Co1 Fe1 Ga2 Mo2 Re2 [P-4m2]
functional: PBEsol+DMFT
largest lasting moment of a d shell in the paramagnet: 0.574 μB
largest instantaneous moment of a d shell: 1.889 μB
mass enhancement of the quasiparticles: 1.522

C7H3ClN2O2 [P-1], at 3 GPa
functional: HSE06+D3(BJ)
calculated band gap: 3.73 eV